Compound & Symmetry & Method & Exfoliation energy [meV/Å²] \\
\hline
AuGeTe & Pmn21 & r2SCAN+D4 & 19.3 \\